DFT results

Q: What does RPBE give for the (1̄ 1 0)/(0 0 1̄) asymmetric tilt boundary of fcc copper with a 90.0° rotation around the common [110] axis (remark: not checked against measurements)?
A: The grain boundary energy is 0.55 J/m².